| Formula | Case | Theory | Remark | Result |
|---|---|---|---|---|
| InGaZnO4 (R3m) with Sb on 25% of the Ga sites (3.1×10²¹ cm⁻³) | crystal with Ga and Zn in separate layers, periodic array of neutral dopants, at the undoped r2SCAN lattice, site symmetry m | r²SCAN | not checked against measurements | average first-shell distance around antimony 2.215 Å; shortest bond length around Sb 1.911 Å; length of the longest bond between antimony and its nearest neighbours 3.019 Å; Sb offset from the regular lattice position 0.49 Å; average nearest-neighbor distance of the replaced atom in the undoped crystal 1.932 Å; average linear lattice expansion if the cell were free to relax 0.794 % |
| hexagonal GaN (P63mc) with Sb substituting for 2.78% of the N atoms (1.2×10²¹ cm⁻³) | periodically repeated neutral impurity with 3m point symmetry, at the pure host's r2SCAN lattice constants | r²SCAN | not checked against measurements | average first-shell distance around antimony 2.351 Å; shortest bond length around Sb 2.345 Å; length of the longest bond between antimony and its nearest neighbours 2.369 Å; Sb offset from the regular lattice position 0.09 Å; average nearest-neighbor distance of the replaced atom in the undoped crystal 1.948 Å |